Calculated properties

Ru(0001) slab carrying a complete H adlayer in the fcc hollows, reaction RuCp2 → C10H9Ru* + H* (by C-H scission; RuCp2 = bis(cyclopentadienyl)ruthenium), simulation cell cross-section 1.01 nm² by r2SCAN+rVV10 → Bader charge of the reacting Ru atom at the transition state 0.29 e, Bader charge of the reacting C atom at the transition state -0.27 e, Bader charge of the reacting H atom at the transition state 0.03 e